Computed values

rev-vdW-DF2 gives an ordered monolayer of the sulfonic acid C12H26O3S (R-SO3H → RSO3* + H*, R = dodecyl, H* on a surface anion) on adsorbate-free GaN(10-10) (4.06 × 10¹⁴ molecules/cm², 2 per cell) (remark: this kind of calculation missed its lab check; such tilts were far too large) a mean chain tilt from the substrate normal of 44.5 degrees. rev-vdW-DF2 predicts that an ordered monolayer of the phosphonic acid C6H6F9O3P (R-PO(OH)2 → RPO3H* + H*, R = 1H,1H,2H,2H-perfluorohexyl, H* on a surface anion) on adsorbate-free anatase TiO2(101) (3.45 × 10¹⁴ molecules/cm², 2 per cell) (remark: this kind of calculation missed its lab check; such tilts were far too large) has a mean chain tilt from the substrate normal of 33 degrees. rev-vdW-DF2 gives an ordered monolayer of the phosphonic acid C11H25O3P (R-PO(OH)2 → RPO3H* + ½ H2, R = undecyl) on bare Pt(111) (4.28 molecules per nm², 2 per cell) (remark: this kind of calculation missed its lab check; such tilts were far too large) a mean chain tilt from the substrate normal of 39.5 degrees. rev-vdW-DF2 predicts that an ordered monolayer of the sulfonic acid C6H6O3S (R-SO3H → RSO3* + ½ H2, R = phenyl) on bare Ru(0001) surface (4.54 × 10¹⁴ molecules/cm², 2 per cell) (remark: this kind of calculation missed its lab check; such tilts were far too large) has a mean chain tilt from the substrate normal of 2 degrees. rev-vdW-DF2 gives an ordered monolayer of the carboxylic acid C11H5F17O2 (R-COOH → RCOO* + ½ H2, R = 1H,1H,2H,2H-perfluorodecyl) on bare Ir(111) surface (3.14 × 10¹⁴ molecules/cm², 2 per cell) (remark: this kind of calculation missed its lab check; such tilts were far too large) a mean chain tilt from the substrate normal of 41 degrees. rev-vdW-DF2 gives an ordered monolayer of the thiol C6HF5S (R-SH → RS* + ½ H2, R = pentafluorophenyl) on bare Ni(111) surface (3.21 × 10¹⁴ molecules/cm², 2 per cell) (remark: this kind of calculation missed its lab check; such tilts were far too large) a mean chain tilt from the substrate normal of 44 degrees. rev-vdW-DF2 predicts that an ordered monolayer of the carboxylic acid C9H18O2 (R-COOH → RCOO* + H*, R = octyl, H* on a surface anion) on bare hexagonal La2O3(0001) (4.99 molecules per nm², 2 per cell) (remark: this kind of calculation missed its lab check; such tilts were far too large; includes a rearrangement of the surface) has a mean chain tilt from the substrate normal of 2 degrees. rev-vdW-DF2 predicts that an ordered monolayer of the thiol C7H8S (R-SH → RS* + ½ H2, R = benzyl) on bare Cu(100) surface (3.94 × 10¹⁴ molecules/cm², 2 per cell) (remark: this kind of calculation missed its lab check; without the metal adatoms that real thiolates bind; such tilts were far too large) has a mean chain tilt from the substrate normal of 55 degrees.